Calculated properties

Within r2SCAN+D3(BJ), neutral O_{i} in Sn3PtS5Te3 [Cm] (24-atom host supercell) is found to have an electronic density of states near the Fermi level (within about 0.4 eV) of 0.176 states/eV per atom.
the Sr2AsCl (11-20) surface [R-3m] (thickness t = 8.9 Å) was studied in DFT-LDA, where its E_vac − E_CBM equals 2.19 eV.
Within DFT (r2SCAN), the MnNi2Zn (100) surface [I4/mmm] (thickness t = 5.6 Å) (remark: doubtful: it includes the strain energy of another functional's geometry) is found to have a surface formation energy of 1.95 J m⁻².
Within DFT (r2SCAN), Sn substituting for Pd (site 1 of 4) in Pd20Te7 [R-3] (1 in 20) is found to have an electronic density of states near the Fermi level (within about 0.4 eV) of 0.468 states/eV per atom.
Within HSEsol, Co5GaBC [Imm2] (remark: doubtful: it relaxed to a cell whose proportions differ from the given one's by over 8%) is found to have an atomic volume of 9.8 Å3/atom.
Within hybrid DFT (HSE06), neutral V_{Te} in tetragonal rubidium hexaiodotellurate(IV) (36-atom host supercell) (remark: doubtful: the cell, or its vacuum, may be too small for this result) is found to have an average outward breathing displacement of the defect's nearest neighbours of -0.229 angstrom and a greatest distance moved by any host atom of 1.408 angstrom.
Within HISS, neutral V_{Bi} in a sheet of NiBi2F8 (33-atom host supercell) (remark: doubtful) is found to have an E_vac − E_CBM of 8.13 eV.
Within DFT (r2SCAN), the (101) surface of Zr4RuRh [P4/mmm] (15.6 Å film) is found to have a surface formation energy of 2.04 J m⁻².
the half-Heusler TiIrAs (110) surface (thickness t = 8.3 Å) was studied in hybrid DFT (HSE06), where its E_vac − E_CBM equals 3.97 eV.
Cs2CdGeSO3 [P1] was studied in DFT (PBEsol), where its me* equals 0.35 m0.
Within hybrid DFT (HSE06), BaLa2SnO6 [P21/c] is found to have an a-axis lattice constant of 5.837 angstrom, a b of 6.332 angstrom and a c of 10.51 angstrom.
AsPSe3 [C2/m] was studied in PET-OMat-S+D3(BJ) (machine-learned potential), where its ΔHf equals -0.03 eV per atom.
Within hybrid DFT (HSE06), NaLi2CrO4 [I-42m] (remark: doubtful) is found to have a theoretical widest band gap in the vicinity of the Fermi level of 2.165 eV.
Within DFT (r2SCAN), thallium thiogallate [I222] is found to have an average distance between Ga and its 4 nearest neighbours of 2.724 angstrom.
Au_{Mg} in MgHg3S4 [P-43m] (1 in every 4 substituted) was studied in PBEsol+D3(BJ) (remark: doubtful: it includes the strain energy of another functional's geometry), where its ΔE_sub equals 3.75 eV.
Within DFT (r2SCAN), Cd_{V} in 1T-vanadium(IV) sulfide (1 in every 9 substituted) is found to have an electronic density of states near the Fermi level (within about 0.4 eV) of 0.536 states/eV per atom, an electron spin polarization in an energy window around EF of 73.98 %, a net spin magnetization integrated over the cell of 6.053 μ_B and a largest on-site spin moment of 1.152 μ_B.
Within DFT (PBEsol), TaNb5Al7 [R3m] is found to have a theoretical Eg of 0.00 eV.
Within r2SCAN+SOC, Li_{Cu} in RuCu3Al8 [Pm-3m] (1 in every 6 substituted) is found to have a ΔE_sub of 1.31 eV.
Neutral H_{i} in Pd12Au3Sb [P4/mmm] (vs. pure elements, 32 atoms/cell) was studied in N12 (remark: doubtful: it includes the strain energy of another functional's geometry), where its formation energy equals -0.20 eV.
W_{Hf} in Mg3Hf2 [R-3m] (1 in every 14 substituted) was studied in DFT (r2SCAN), where its a-axis lattice constant equals 3.176 angstrom, its c equals 38.39 angstrom, its mean dopant–neighbour distance over the 12 closest atoms equals 3.120 angstrom and its change in average atomic volume equals -1.313 %.
A neutral Si interstitial in Pt7ZnSi2 [I4/mmm] (30-atom cell, from the pure elements) was studied in DFT (PBEsol), where its formation energy equals 0.31 eV.
Within r2SCAN+rVV10, La2Ni2Au [Cmmm] is found to have a ΔHf of -0.51 eV per atom.
HfZn8 [I4/mmm] was studied in DFT (PBEsol), where its electronic density of states near the Fermi level (within about 0.4 eV) equals 0.351 states/eV per atom.
the NaHgF3 (11-20) surface [R3c] (thickness t = 5.9 Å) was studied in DFT (PBEsol), where its E_vac − E_CBM equals 4.76 eV.